Simulation summary

compound	case	method	remark	result
surface reaction SiF3CH3* → CH3* + SiF3* on tetragonal MoSi2(110) (Mo/Si termination)	-	harmonic transition-state theory on RPBE//rev-vdW-DF2	DFT didn't follow the whole path	300 °C reverse rate constant per site at unit coverages, log10(k/s⁻¹) 1.4; log10 of the reaction probability per gas-surface collision at 300 °C -17.1
clean Si(001)-2×1	reaction Ge2H6(g) → Ge2H5* + H* (dissociative adsorption) at facing atoms of two dimer rows (bare Si and bare Si), 2.36 nm² cell	r2SCAN+rVV10	this method missed its lab check on barriers; a state with two lone dangling bonds may have a lower, spin-polarized form; no saddle was found; the barrier from the intact adsorbed state is unknown	energy barrier from the path's initial state 0.00 eV
wurtzite gallium mononitride	As_{N}-Cd_{Ga} associate, charge 0, spin 1/2, about Cs symmetry, nucleus: N with 3 Ga at 1.90 to 1.92 Å and 1 Cd at 2.12 Å, 3.47 Å from the atom with the most spin, mean of 3 alike	DD-PBE0 on HSE06 geometries	-	¹⁴N isotropic hyperfine coupling constant 4.90 MHz; nitrogen-14 anisotropic hyperfine parameter (A∥ − a)/2 3.74 MHz; quadrupolar coupling constant CQ for nitrogen-14 -0.65 MHz; site spin magnetisation (Voronoi-cell integration) 0.068 electrons
reaction Sc(Me-amd)Cp2* → Sc(CH3NC(CH3)NCH2)Cp2* + H* on Al/Sc-terminated Al3Sc(111) precovered with 3.4 C2H5 per nm²	2.03 nm² cell, Me-amd: N,N'-dimethylacetamidinate	harmonic transition-state theory on RPBE//rev-vdW-DF2	may be too fast, as any rise to the separated fragments isn't counted	log10 of the reactive sticking probability at 300 °C, assuming no blocking by the layer -25.5
reaction Ir(Me-amd)(CO)2* → Ir(Me-amd)(CO)* + CO* on Ir(111) precovered with 1.9 Me-amd per nm²	1.61 nm² cell, Me-amd: N,N'-dimethylacetamidinate	rev-vdW-DF2	-	breaking Ir-C bond distance at the TS 2.66 Å; magnitude of the TS imaginary frequency with the slab atoms held fixed 35 cm-1; net adsorbate charge at the transition state from Bader analysis -0.54 e; zero-point energy contribution to the forward activation barrier 0.00 eV
Te-alloyed anatase TiO2 with 3 Te on the Ti sublattice per 8 formula units	single quasirandom supercell with P1 symmetry at zero stress, a ≤ b along the ideal anatase axes	DFT-LDA	the same calculation in r2SCAN+rVV10 missed its lab check; the anatase cell is partly reconstructed; the cell is polar, so this may be a frozen ferroelectric's response	frequency of the a-polarised soft phonon 362 cm-1
substitutional Si on the Ni site in amorphous Ni50Ta50	site average	PBEsol on r2SCAN geometries	not checked against measurements; a learned potential made the glass; only 2 sites gave a value; sites were chosen for an easy hop of the host's atom	binding energy with an adjacent nickel vacancy, positive when binding is favorable -0.03 eV; Em into a neighbouring V_Ni 1.46 eV
a-SiO2 on monolayer MoS2	Mo atom (bonded to 5 S at 2.35 to 2.39 Å; 4.1 Å from the defect's centre; 3.0 Å into the monolayer MoS2 from the other interface) at an S vacancy with added 2 F (charge -1; spin moment 1 μB; 0.7 Å into the monolayer MoS2 from the interface) in a stack	PBEsol ΔSCF on HSE06+D3(BJ) geometries	atoms' shifts narrowly missed their lab check; one small model of the interface; the mean of any spin-split line; includes a wider rearrangement of the stack; atoms move off their sites	Mo 3d CLS vs. the same atom with the defect absent -0.71 eV
HfF4(100) slab with one more HfF4 unit	reaction Hf* + 4 F* + 2 Si(CH3)3(OCH3)(g) → HfF2(OCH3)2(g) + 2 SiF(CH3)3(g) at the added Hf atom (originally bonded to 6 F), surface unit cell of 1.52 nm²	rev-vdW-DF2//r2SCAN+rVV10	r2SCAN+rVV10 missed its lab check on which materials etch	total reaction energy per atom removed 1.13 eV
alpha-quartz silicon(IV) oxide	Hf_{Si}-Cu_{i} associate, charge +2, spin 1/2, about C1 symmetry, nucleus: O with 2 Si at 1.65 to 1.66 Å and 1 Cu at 2.24 Å, 2.24 Å from the atom with the most spin	PBEsol on HSE06 geometries	the sign means little, as η is near 1	nuclear quadrupole coupling constant of ¹⁷O -4.22 MHz
(111)-oriented bixbyite Y2O3 with a bare surface	O atom (in CHO2; bonded to C, and to Y of the surface) of reacted HCOOH (split into CHO2 (on Y) and H (on O)), coverage 0.52 × 10¹⁴ cm⁻²	r2SCAN ΔSCF on r2SCAN+rVV10 geometries	not checked against measurements; other products may be lower; less sure, as electrons probably drifted into a level that the hole pulls down	chemical shift ΔEb of the oxygen 1s binding energy relative to oxygen bonded to carbon in HCOOH vapour -1.77 eV; electronic relaxation part of the oxygen 1s XPS shift, referenced to O attached to C in HCOOH vapour -1.80 eV
amorphous SiOCN network in which 11% of the atoms are hydrogen (simulation cell Si40O40N18C10H14)	reaction Si-N + H2S → Si-SH + H-N of one molecule with one Si-N bond, cleavage of one typical 1.81 Å bond between the attacked Si (bonded to 2 O, 2 N) and N (bonded to 3 Si, at 106° and 127° to the cleaved bond)	PBE0-D3(BJ) on r2SCAN+rVV10 geometries	not checked against measurements; the glass is a bond-switching model	E(pre-reaction complex) − E(empty glass) − E(free molecule) -0.45 eV